Simulation summary

PET-MAD-S 1.6 (machine-learned potential) run on LiF₂H (P6₃/mmc) finished: formation enthalpy = -2.46 eV per atom; vs lab value: LiF2H (R-3m): formation enthalpy = -945.3 kJ/mol (298 K)
OFR2 run on ordered KCuSe₀.₅Te₀.₅ (P6̄m2) finished: formation enthalpy = -0.66 eV per atom
MS1 run on In₇AsSb₆ (R3m) (remark: doubtful: it includes the strain energy of another functional's geometry) finished: formation enthalpy = -0.14 eV per atom
r²SCAN run on As₃P (P3̄m1) (remark: doubtful: it includes the strain energy of another functional's geometry) finished: formation enthalpy = 0.02 eV per atom
HSE run on ordered Ga₀.₄Al₀.₆Sb (I4̄m2) finished: formation enthalpy = -0.27 eV per atom
DFT-LDA run on IrBiS (P213) (remark: doubtful: it includes the strain energy of another functional's geometry) finished: formation enthalpy = -0.38 eV per atom
GGA-PBEsol run on ScPtGa (P63/mmc) finished: formation enthalpy = -1.07 eV per atom
optB88-vdW run on HfAg₂Au (I4/mmm) (remark: doubtful: it includes the strain energy of another functional's geometry) finished: formation enthalpy = -0.13 eV per atom
DFT-LDA run on BeCdZn₄S₂TeSe₃ (P1) (remark: doubtful: it includes the strain energy of another functional's geometry) finished: formation enthalpy = -0.65 eV per atom
RPA@PBEsol run on NbIrNiAl (F4̄3m) (remark: doubtful: it includes the strain energy of another functional's geometry) finished: formation enthalpy = -0.55 eV per atom
r2SCAN+D4 run on In3Al3P5Bi (Cm) finished: formation enthalpy = -0.38 eV per atom
MACE-MPA-0 (machine-learned potential) run on SnGeSi (P3̄m1) finished: formation enthalpy = 0.09 eV per atom
rVV10 run on SnSe2 (P63/mmc) finished: formation enthalpy = -0.12 eV per atom; vs lab value: SnSe2 (P-3m1): formation enthalpy = -124.7 kJ/mol (298 K)
mBEEF run on Hg2Ge2P3Sb (C2) finished: formation enthalpy = 0.05 eV per atom
GGA-PBEsol run on W3Ge4Si2 (C222) finished: formation enthalpy = -0.07 eV per atom
r²SCAN run on YTiF₆ (Fm3̄m) finished: formation enthalpy = -3.98 eV per atom
AM05 run on CaLaIrCu (Amm2) finished: formation enthalpy = -0.33 eV per atom
HSE run on La₃ScS₆ (P3m1) finished: formation enthalpy = -2.21 eV per atom
PET-OMat-S+D3(BJ) (machine-learned potential) run on ScInAl2N4 (C2/m) finished: formation enthalpy = -1.10 eV per atom
GGA-PBEsol run on Mg₃Pd₂PtGa₃ (P6̄2m) finished: formation enthalpy = -0.61 eV per atom
HSE run on copper germanium sulfide (Imm2) (remark: doubtful: it includes the strain energy of another functional's geometry) finished: formation enthalpy = -0.43 eV per atom; vs lab value: Cu2GeS3 (Cc): formation enthalpy = -213.7 kJ/mol (298 K, EMF)
rev-vdW-DF2 run on TaNi₆Cd (P4/mmm) finished: formation enthalpy = -0.19 eV per atom
r²SCAN run on LaAlB₂O₆ (R3̄) finished: formation enthalpy = -3.15 eV per atom
GGA-PBEsol run on Cu₂Al₂SO₃ (Pm) finished: formation enthalpy = -1.60 eV per atom
GGA-PBEsol run on Ca₂IrZnC (P4/mmm) finished: formation enthalpy = -0.25 eV per atom
GGA-PBEsol run on ordered Hg₀.₇₅Zn₀.₂₅S₀.₇₅Se₀.₂₅ (P3m1) finished: formation enthalpy = -0.32 eV per atom
r²SCAN run on MgYAgCu (F-43m) finished: formation enthalpy = -0.22 eV per atom
r²SCAN run on ScHfSnN (P-3m1) finished: formation enthalpy = -1.26 eV per atom
AM05 run on Zr₂NiZn (P4/mmm) finished: formation enthalpy = -0.30 eV per atom
PET-MAD-S 1.6 (machine-learned potential) run on cubic dizirconium carbide finished: formation enthalpy = -0.74 eV per atom
PET-OMat-S (machine-learned potential) run on MgNa2SnSSe3 (Cm) finished: formation enthalpy = -0.90 eV per atom
GGA-PBEsol run on IrCu3 (P63/mmc) finished: formation enthalpy = 0.17 eV per atom